Computed values

InAlO₃ (indium aluminum oxide) in R3c, #161, (112̄0) face, 7.7 Å thick layer; DFT (PBEsol); computed band gap 1.81 eV
LaPt₄Pd intermetallic in P6̄m2, #187; r2SCAN+SOC; DOS near E_F (about ±0.4 eV) 0.641 states/eV per atom
ScOI in C2/m, sheet, 1 layer; vdW-DF3-opt2; ionization energy 5.87 eV
MnSnSe₄ (manganese tin selenide) in P2/m, #10, 2D slab, 3L; r2SCAN+rVV10; net spin moment 0.50 μ_B/atom